First-principles data

Compound, Space group, System, measured, Theory, Remark, Result
wurtzite aluminum nitride, P63mc, "+1.6% uniaxial strain along [0001], other dimensions held", unstrained AlN (P63mc): band gap 5.9 eV, GGA-PBE, -, computed minimum direct energy gap 3.937 eV
Ba3 O4 Sn1, -, "atomically thin sheet, +2% uniaxial strain along a shortest lattice vector, other dimensions held", -, GGA-PBEsol, doubtful, valence band maximum below the vacuum level 3.6 eV
Cu2InGaO4, P-3m1, -, -, GGA-PBE, -, elastic constant C44 23.21 GPa; Poisson's ratio νH in the Hill approximation 0.356; isotropic aggregate VP 5.474 km s⁻¹; polycrystalline transverse sound velocity 2.587 km s⁻¹; elastic Debye temperature θD 368.4 K
Co6 Ge3 Mg1 Si3, P-6m2, -2.4% biaxial strain in the (0001) plane, -, GGA-PBEsol, -, electronic DOS in a window of about ±0.4 eV centered on the Fermi energy 0.554 states/eV per atom
Ga2 Mn1 O6 Sn1, P-6m2, -, -, PET-OMat-S (machine-learned potential), -, elastic constant C11 102.8 GPa; elastic constant C12 276.2 GPa; elastic constant C13 84.59 GPa; elastic constant C33 190.9 GPa; elastic constant C44 49.07 GPa
AuHgPb8, C222, -, -, AM05, -, atomic volume 29 Å³/atom
Se1 Sn1 Te1, -, atomically thin sheet, -, HSE, -, computed bandgap energy 0.0 eV
ordered HgS0.5Se0.5, Cm, -, -, LDA, -, atomic volume 26 Å³/atom
Al1 As4 Ga6 P3, R3m, +1% biaxial strain in the (0001) plane, -, GGA-PBEsol, -, electron band mass 0.16 m0
RuIrO4, Cmmm, -1.6% biaxial strain in the (010) plane, -, GGA-PBEsol, -, atomic volume 10 Å³/atom
S6 Sn2 V1, P-3m1, +2% biaxial strain in the (0001) plane, -, GGA-PBE, -, electronic DOS in a window of about ±0.2 eV centered on the Fermi energy 0.382 states/eV per atom; spin polarization around the Fermi energy 83.53 %; maximum spin magnetic moment on a single atom 1.287 Bohr magnetons
Cd2V2O7 (cadmium pyrovanadate), Fd-3m, -, -, GGA-PBEsol, -, ΔEf -1.9 eV per atom